Simulation summary

4H-SiC, silicon on the carbon site complexed with an aluminum-for-silicon substitution, 4H polytype, charge 0, spin 1/2, on the quasi-cubic site of C and the quasi-cubic site of Si, about C3v symmetry, nucleus: Si with 4 C at 1.87 to 1.92 Å, 4.73 Å from the atom with the most spin, mean of 3 alike by r2SCAN on HSE06 geometries (remark: the isotropic part lacks core polarization) → ²⁹Si Fermi contact term -11.8 MHz, axial spin-dipolar term b of the ²⁹Si A-tensor (A∥ = a_iso + 2b) -2.59 MHz
zinc-blende Si0.5Ge0.5, sulfur-for-silicon substitution, an ordered alloy, charge +1, spin 1/2, about Td symmetry, nucleus: Si with 4 Ge at 2.40 to 2.41 Å, 5.97 Å from the atom with the most spin, mean of 12 alike by DD-PBE0 on HSE06 geometries (remark: the isotropic part lacks core polarization) → ²⁹Si Fermi contact term -13.3 MHz, axial spin-dipolar term b of the ²⁹Si A-tensor (A∥ = a_iso + 2b) -0.64 MHz
α-quartz SiO2 (space group P3221), S on O's site next to Sn on Si's site, charge +1, spin 1/2, about C1 symmetry, nucleus: Si with 3 O at 1.58 to 1.59 Å and 1 S at 2.17 Å, 2.17 Å from the atom with the most spin by PBEsol on HSE06 geometries (remark: the isotropic part lacks core polarization) → ²⁹Si Fermi contact term 18.6 MHz, axial spin-dipolar term b of the ²⁹Si A-tensor (A∥ = a_iso + 2b) 0.38 MHz
c-Si, tellurium at a substitutional site complexed with germanium at a substitutional site, charge +1, spin 1/2, about C3v symmetry, nucleus: Si with 4 Si at 2.36 Å, 4.47 Å from the atom with the most spin, mean of 3 alike by r2SCAN on HSE06 geometries (remark: probably depends on the cell's size; sensitive to the k-mesh; the isotropic part lacks core polarization) → ²⁹Si Fermi contact term -15.3 MHz, axial spin-dipolar term b of the ²⁹Si A-tensor (A∥ = a_iso + 2b) 0.12 MHz
sinoite (Si2N2O), aluminum-for-silicon substitution complexed with an aluminum-for-silicon substitution, charge -1, spin 1/2, about C1 symmetry, nucleus: Si with 1 O at 1.62 Å and 3 N at 1.71 to 1.73 Å, 1.73 Å from the atom with the most spin by DD-PBE0 on HSE06 geometries (remark: the isotropic part lacks core polarization) → ²⁹Si Fermi contact term 32.4 MHz, axial spin-dipolar term b of the ²⁹Si A-tensor (A∥ = a_iso + 2b) -0.45 MHz
β-Si3N4, scandium-for-silicon substitution, charge 0, spin 1/2, about Cs symmetry, nucleus: Si with 4 N at 1.73 to 1.75 Å, 3.33 Å from the atom with the most spin, mean of 4 alike by PBEsol on HSE06 geometries (remark: the isotropic part lacks core polarization) → ²⁹Si Fermi contact term 4.22 MHz, axial spin-dipolar term b of the ²⁹Si A-tensor (A∥ = a_iso + 2b) -0.34 MHz